Calculated properties

Crystal & Symmetry & Theory & max. thickness-shear k² [%] & Maximum e$_{31}$,f [C/m2] & Maximum piezoelectric energy-harvesting figure of merit (FOM) [GPa] \\
\hline
trigonal La$_6$Al$_2$GeS$_{14}$ & P3 & r2SCAN meta-GGA & 3.8 & 0.69 & 2.9 \\
cubic TiFeRuSi & F$\bar{4}$3m & r2SCAN meta-GGA & 0.0 & 0.02 & 0 \\
rhombohedral FeIn$_2$AlO$_6$ & R3 & r2SCAN+U and HSE06 & 4.0 & 0.32 & 0.83 \\
monoclinic Zn$_3$TeS$_2$ & Cc & r2SCAN meta-GGA & 0.0 & 0.02 & 0 \\
trigonal ordered MgTe$_{0.8}$Se$_{0.2}$ & P3m1 & r2SCAN+rVV10 and r2SCAN & 4.0 & 0.28 & 1.2 \\
monoclinic Zn$_2$MnSe$_3$ & Cc & r2SCAN and PBEsol+U & 0.1 & 0.05 & 0.03 \\
orthorhombic Gd$_2$WO$_6$ & P2$_1$2$_1$2$_1$ & r2SCAN and HSE06 & 1.6 & 0.68 & 2.8 \\
monoclinic NiMnV$_4$O$_{12}$ & C2 & r2SCAN+U and HSE06 & 0.3 & 0.11 & 0.16 \\
trigonal BaNiTeO$_6$ & P312 & r2SCAN+U & 3.0 & 0.61 & 3.5 \\
Sr4SbAsO & I4mm & r2SCAN+rVV10 and r2SCAN & 2.6 & 0.33 & 0.82 \\
triclinic NiCoV$_4$O$_{12}$ & P1 & r2SCAN+U and HSE06 & 0.1 & 0.10 & 0.14 \\
monoclinic gallium metaphosphate & Cc & r2SCAN meta-GGA & 0.4 & 0.13 & 0.33 \\